fluorite-type PtGa2 (Fm-3m), on the lattice of PtAl2 / DFT-LDA / density of states within about 0.2 eV of the Fermi level: 0.373 states/eV per atom / mean Fermi velocity: 10.72 10⁵ m/s / shear modulus (Hill average): 22.04 GPa / Young's modulus (Hill average): 62.91 GPa / elastic constant C11: 163.4 GPa / elastic constant C12: 133.5 GPa
LaPd2 (P6/mmm), -2% biaxial strain in the (0001) plane / r2SCAN meta-GGA / density of states within about 0.2 eV of the Fermi level: 0.600 states/eV per atom / mean Fermi velocity: 4.357 10⁵ m/s
Mo1 Si4 Zr3 (Pm, monoclinic) / SCAN / density of states within about 0.2 eV of the Fermi level: 0.481 states/eV per atom
B27-titanium monoboride / DFT (PBEsol) / density of states within about 0.2 eV of the Fermi level: 0.497 states/eV per atom
Bi2IrAlO6 (P4/mmm) / r2SCAN meta-GGA / density of states within about 0.2 eV of the Fermi level: 0.196 states/eV per atom
Cd1 Cu2 O4 Zn1 (P4/mmm, tetragonal) / r2SCAN meta-GGA / density of states within about 0.2 eV of the Fermi level: 0.474 states/eV per atom / shear modulus (Hill average): 44.32 GPa / Young's modulus (Hill average): 122.8 GPa / elastic constant C11: 216.7 GPa / elastic constant C12: 159.8 GPa / elastic constant C13: 157.9 GPa
CrTaS4 (Cmmm), -1.5% uniaxial strain along [010] / DFT (PBE) / density of states within about 0.2 eV of the Fermi level: 0.381 states/eV per atom / spin polarisation near the Fermi level: 46.84 % / largest spin moment on one atom: 2.542 μB
Co1 Ni1 Si2 (P4/mmm, tetragonal), on the lattice of RuCoSi2 / optB88-vdW / density of states within about 0.2 eV of the Fermi level: 0.613 states/eV per atom / mean Fermi velocity: 3.967 10⁵ m/s